DFT results

## FeRhAl2 [P4/mmm], at the lattice parameters of FeCoAl2
SCAN+rVV10 results
net magnetic moment μ: 0.07 μB per atom

## Sr2ScRuO6 [Fm-3m]
GGA-PBEsol results
remark: not the ground state
net magnetic moment μ: 0.25 μB per atom

## CuCrTe2 [R-3m], under 8 GPa pressure
TM results
net magnetic moment μ: 0.57 μB per atom

## β-NiMn, +2% axial strain along [001] at fixed cross-section
WC results
net magnetic moment μ: 2.15 μB per atom

## MoCoPt2 [Pmm2], up-up-down-down antiferromagnetic order
r2SCAN meta-GGA results
net magnetic moment μ: 0.00 μB per atom

## Sr2FeZnO6 [Fm-3m], under 6 GPa pressure
WC results
net magnetic moment μ: 0.40 μB per atom

## MnWP2 [P63/mmc]
r2SCAN meta-GGA results
net magnetic moment μ: 0.63 μB per atom

## RuCo2Ni [Cm], [100], [010] shear strain component = +0.75%
BLYP results
net magnetic moment μ: 0.75 μB per atom

## Ca2Co3Cd [R-3m], parallel magnetic moments
DFT-LDA results
net magnetic moment μ: 0.56 μB per atom

## H4NiO2I2 [Pmna], under 2.5 GPa pressure
rev-vdW-DF2 results
net magnetic moment μ: 0.22 μB per atom

## Hf2CuCo3 [P63/mmc]
HISS results
net magnetic moment μ: 0.50 μB per atom

## Mn2Fe3Al [P4/mmm], at the lattice parameters of Ti2Fe3Al
GGA-PBEsol results
net magnetic moment μ: 0.85 μB per atom

## Nb2Mn3Al [P4/mmm]
GGA-PBEsol results
net magnetic moment μ: 0.26 μB per atom

## cubic strontium nickel tungstate [Fm-3m]
GGA-PBEsol results
net magnetic moment μ: 0.20 μB per atom

## Tb2O3 [P-3m1], +1% biaxial strain in the (0001) plane
HSE06 hybrid DFT results
net magnetic moment μ: 2.40 μB per atom

## Fe3AlGe2 [P6/mmm]
DFT-LDA results
net magnetic moment μ: 0.69 μB per atom